The (010) surface of TaNbGe4 [C2/m] (10.1 Å film) was studied in r²SCAN, where its specific surface energy equals 1.99 J m-2.
The (100) surface of Ag2Cu3 [P4/mmm] (4.2 Å film) was studied in HSE, where its N(E) within ~0.2 eV of EF equals 0.232 states/eV per atom.
Within GGA-PBEsol, monoclinic IrNi₅ [Cm, monoclinic] is found to have a length of lattice vector a of 9.213 angstrom, a cell length b of 2.546 angstrom, a c-axis lattice parameter of 5.926 angstrom, a ρ_calc of 12.04 g/cm³, an average nearest-neighbor distance of 2.468 angstrom and an interaxial angle β in the conventional cell of 105.5 deg.
An isolated sheet of tolbachite (CuCl₂) [C2/m, monoclinic] (5 layers) was studied in DFT-LDA, where its magnetization M equals 0.01 Bohr magnetons per atom.
Hf4Zr2FeAs2 [Amm2] was studied in HSE, where its N(E) within ~0.4 eV of EF equals 0.548 states/eV per atom, its G_VRH equals 86.85 GPa, its Hill Young's modulus EH equals 215.9 GPa, its ω_max(Γ) of the simulation cell equals 234.9 cm^-1, its νH equals 0.243 and its vL (polycrystal) equals 4.872 km s⁻¹.
Within r²SCAN, the point defect Y_Bi (6-fold site) in pilsenite (Bi₄Te₃) [R3̄m, rhombohedral] (1 in 16) is found to have a theoretical occupied-unoccupied gap of 0.096 eV.
Within BEEF-vdW, the (001) surface of HfB [Cmcm] (11.2 Å film) is found to have a theoretical electronic band gap of 0.00 eV. As measured, bulk HfB (cubic, Fm-3m) has a band gap of 0 eV (a metal, no gap).
A neutral B vacancy in Sc2HfB6 [P6/mmm] (27-atom cell) was studied in AM05, where its N(E) within ~0.4 eV of EF equals 0.314 states/eV per atom.
The neutral point defect V_Ta in orthorhombic TiTaB₃ [Cmcm, orthorhombic] (50-atom cell, from the pure elements) was studied in r²SCAN, where its formation energy equals 4.83 eV.
Within r²SCAN, cubic Ca₂AuGa [Fm3̄m, cubic] is found to have a N(E) within ~0.4 eV of EF of 0.544 states/eV per atom.
The (100) surface of CaNiGe [P4/nmm] (10.3 Å film) was studied in HISS, where its work function equals 3.27 eV.
The (001) surface of Ir2Ni [Pnma] (11.8 Å film) was studied in HSE, where its work function equals 5.15 eV.
A (0 1 0) slab of orthorhombic SrHOI [Pnma, orthorhombic] (8.4 Å film) was studied in HSE, where its specific surface energy equals 0.38 J m-2.
Within SevenNet-0 (machine-learned potential), the point defect O_C in rhombohedral Y₃SnC [R3̄m, rhombohedral] (1 in 7) is found to have a ΔE_sub of -4.45 eV.
Within PET-OMat-S (machine-learned potential), monoclinic BaSr₃Ir₄ [Pm, monoclinic] is found to have a bulk elastic modulus of 56 GPa.
A (0 1 0) slab of monoclinic Sc₂Ni₂Si [C2/c, monoclinic] (5.0 Å film) was studied in r²SCAN, where its specific surface energy equals 1.78 J m-2.
monoclinic CaGa₄O₇ [C2/c, monoclinic] was studied in HSE, where its length of lattice vector a equals 13.14 angstrom, its cell length b equals 9.140 angstrom, its c-axis lattice parameter equals 5.624 angstrom and its interaxial angle β in the conventional cell equals 104.7 deg.
Within GGA-PBEsol, the (010) surface of PtNi3Si4 [P21/m] (5.1 Å film) is found to have a specific surface energy of 1.96 J m-2.
Within GGA-PBEsol, a (1 0 0) slab of tetragonal HoAu₂ [I4/mmm, tetragonal] (3.7 Å film) is found to have a specific surface energy of 1.31 J m-2.
Within r²SCAN, a (1 0 0) slab of monoclinic Zn₂Ge₃O₈ [C2/m, monoclinic] (9.6 Å film) is found to have a VBM depth below vacuum of 6.68 eV.
monoclinic MoPdSe₄ [P2₁/c, monoclinic] was studied in GGA-PBEsol (remark: doubtful: the cell and its end members may not have kept one structure), where its PdSe₂–MoSe₂ mixing energy (Pa3̄ endmembers as reference) equals -93.37 meV atom⁻¹.
A neutral Ru-on-Se antisite in RuSe2 [Pa-3] (24-atom cell, Se-rich) was studied in GGA-PBEsol, where its formation energy equals 5.22 eV.
S substituting for O (site 1 of 6) in CoI2O6 [P21] (1 in 24) was studied in PBEsol+DMFT, where its largest paramagnetic-state d-shell local moment at long times equals 2.863 Bohr magnetons and its max. d-shell μ_inst equals 2.890 Bohr magnetons.
langasite Ba₃Fe₃Si₂TaO₁₄ was studied in DD-r²SCANH (remark: not the ground state), where its theoretical widest gap in the density of states around EF equals 5.022 eV, its theoretical occupied-unoccupied gap equals 5.022 eV and its largest on-site spin moment equals 4.066 Bohr magnetons.